Simulation summary

| Formula | Symmetry | Functional | Result |
|---|---|---|---|
| PuOCl4 | I4/m, tetragonal | HSE06 hybrid DFT | theoretical minimum vertical gap between the valence and conduction bands 1.77 eV |
| InCrVCl6 | P312, trigonal | HSE06 hybrid DFT | theoretical minimum vertical gap between the valence and conduction bands 1.75 eV |
| KNaMn2F6 | Cm, monoclinic | HSE06 hybrid DFT | theoretical minimum vertical gap between the valence and conduction bands 5.12 eV |
| Ba3Ga3N5 | C2/c | HSE06 hybrid DFT | theoretical minimum vertical gap between the valence and conduction bands 2.60 eV; theoretical band gap with SOC 2.55 eV |
| BaCaCo2F8 | P-1 | HSE06 hybrid DFT | theoretical minimum vertical gap between the valence and conduction bands 5.45 eV |
| LiSr2InBr6 | R3, rhombohedral | r2SCAN+rVV10 | theoretical minimum vertical gap between the valence and conduction bands 3.52 eV |
| MnZr(BO3)2 | R-3, rhombohedral | GW (G₀W₀@r2SCAN) | theoretical minimum vertical gap between the valence and conduction bands 5.37 eV; theoretical band gap with SOC 5.36 eV; quasi-particle pole strength at the valence band top 0.75; quasiparticle residue at the bottom of the conduction band 0.79 |
| Ca3Fe2W2O12 | R3m | r2SCAN+U | theoretical minimum vertical gap between the valence and conduction bands 2.20 eV; theoretical band gap with SOC 2.11 eV |
| C8H6CuN3 | P21/c, monoclinic | HSE06 hybrid DFT | theoretical minimum vertical gap between the valence and conduction bands 2.63 eV; theoretical band gap with SOC 2.54 eV |
| CrRe2Se4 | P1, triclinic | r2SCAN meta-GGA | theoretical minimum vertical gap between the valence and conduction bands 0.87 eV; theoretical band gap with SOC 0.63 eV |
| Sr3Sc4O9 | R3, rhombohedral | HSE06 hybrid DFT | theoretical minimum vertical gap between the valence and conduction bands 5.11 eV; theoretical band gap with SOC 5.07 eV |
| Fr3H2I | P-3m1 | HSE06 hybrid DFT | theoretical minimum vertical gap between the valence and conduction bands 3.34 eV; theoretical band gap with SOC 3.22 eV; theoretical direct band gap with SOC 3.28 eV |
| CaPuO2Br | P21/m | HSE06 hybrid DFT | theoretical minimum vertical gap between the valence and conduction bands 2.57 eV |
| GaPSe4 | P222, orthorhombic | HSE06 hybrid DFT | theoretical minimum vertical gap between the valence and conduction bands 2.57 eV; theoretical band gap with SOC 2.52 eV |
| Rb3Hg2F9 | P-3m1 | r2SCAN meta-GGA | theoretical minimum vertical gap between the valence and conduction bands 0.19 eV; theoretical band gap with SOC 0.19 eV |
| Cs2RbPuCl6 | P21/c, monoclinic | r2SCAN+rVV10 | theoretical minimum vertical gap between the valence and conduction bands 1.15 eV; theoretical band gap with SOC 0.99 eV |